Crystal, Space group, Functional, Result
tetragonal BeMgI4, I41/a, HSE06 hybrid DFT, computed E_g (direct) 4.47 eV
orthorhombic MnWP, Pnma, r2SCAN meta-GGA, bulk modulus B_0 222 GPa
orthorhombic Cr2S3, Fddd, DFT (PBE), net magnetization 0.00 μB/atom
CsAuHg, Imm2, r²SCAN+rVV10, net magnetization 0.00 μB/atom